Calculations on the neutral Rh(Ir) defect in Rh5Ir4 in I4/mmm (27-atom cell) with r2SCAN yield a density of electronic states g(E) within roughly 0.4 eV on either side of the Fermi level of 1.116 states/eV per atom.
With r2SCAN+SOC, we obtain for Pt3CaP in Pm a density of electronic states g(E) within roughly 0.4 eV on either side of the Fermi level of 0.440 states/eV per atom.
With r2SCAN+D3(BJ), we obtain for the Sb(Te) defect (site 1 of 4) in Zr2HfSe2Te4 in P1 (1 in 16) a density of electronic states g(E) within roughly 0.4 eV on either side of the Fermi level of 0.196 states/eV per atom.
With HISS, we obtain for Sn4Ag6Ca3Si2 in C2/m a density of electronic states g(E) within roughly 0.4 eV on either side of the Fermi level of 0.275 states/eV per atom.
With WC, we obtain for In4Ag2PdBa in R-3m a density of electronic states g(E) within roughly 0.4 eV on either side of the Fermi level of 0.421 states/eV per atom.
With r2SCAN, we obtain for the neutral Mn(Zn) defect in Zn2Au5Mn in Pbam (32-atom cell) a density of electronic states g(E) within roughly 0.4 eV on either side of the Fermi level of 0.333 states/eV per atom, a spin polarisation near the Fermi level of -16.27 %, a total magnetization of the cell of 21.63 Bohr magnetons and a maximum atom-resolved spin moment of 4.335 Bohr magnetons.
With r2SCAN+rVV10, we obtain for the Ag(Pd) defect (next to 2 Mg, 4 Mn and 6 Pd) in Pd5Mn2Mg in C2/m (1 in 20) a density of electronic states g(E) within roughly 0.4 eV on either side of the Fermi level of 0.326 states/eV per atom, a total magnetization of the cell of 0.067 Bohr magnetons and a maximum atom-resolved spin moment of 4.206 Bohr magnetons.
With r2SCAN+SOC, we obtain for PdLaP in P63/mmc (remark: doubtful) a density of electronic states g(E) within roughly 0.4 eV on either side of the Fermi level of 0.297 states/eV per atom.